First-principles data

## CH2CH* dissociation to C2H2* + H* on the CoSi(100) surface exposing both Co and Si
optB88-vdW//rev-vdW-DF2 results
remark: the same calculation in rev-vdW-DF2 missed its lab check
activation barrier from the adsorbed reactant: 1.57 eV

## CH2CCCHCHC* dissociation to CHCCCHCHC* + H* on the IrAl(110) surface exposing both Al and Ir
optB88-vdW//rev-vdW-DF2 results
remark: the same calculation in rev-vdW-DF2 missed its lab check
activation barrier from the adsorbed reactant: 1.32 eV

## loss of one H atom from adsorbed Ni(CH2CHCH2)2 to the surface, forming Ni(CH2CHCH2)(CH2CHCH)* and H*, on Si-terminated NiSi2(111)
RPBE//rev-vdW-DF2 results
activation barrier from the adsorbed reactant: 1.41 eV
energy of the transition state relative to the gas-phase reactant: -0.11 eV

## *CH3CH2CH2CH2 → *CH3CH2CHCH2 + *H over Mo(110)
rev-vdW-DF2 results
remark: this method missed its lab check
activation barrier from the adsorbed reactant: 0.25 eV

## *WO2Cl → *WOCl + *O over W(110)
r2SCAN+rVV10//rev-vdW-DF2 results
remark: the same calculation in rev-vdW-DF2 missed its lab check
activation barrier from the adsorbed reactant: 0.11 eV

## loss of one I atom from adsorbed AlH(CH3)2I to the surface, forming AlH(CH3)2* and I*, on Al-terminated Al3Ti(110)
rev-vdW-DF2 results
remark: this method missed its lab check; a bond is so stretched that an adsorbate may be little more than its pieces; the path may not begin at the reactant's pose
activation barrier from the adsorbed reactant: 0.15 eV

## the reaction Cu(iPr-amd)* → Cu(CH3CH(CH2)NC(CH3)NCH(CH3)CH3)* + H* on Al-terminated θ-CuAl2(001), iPr-amd: N,N'-diisopropylacetamidinate
RPBE//rev-vdW-DF2 results
activation barrier from the adsorbed reactant: 1.59 eV
energy of the transition state relative to the gas-phase reactant: -1.28 eV

## HI* + * → H* + I* on N/Ti-terminated TiN(100), with * a surface site
optB88-vdW//rev-vdW-DF2 results
remark: the same calculation in rev-vdW-DF2 missed its lab check; the saddle is mainly another motion than the bond's breaking
activation barrier from the adsorbed reactant: 0.03 eV
energy of the transition state relative to the gas-phase reactant: -0.40 eV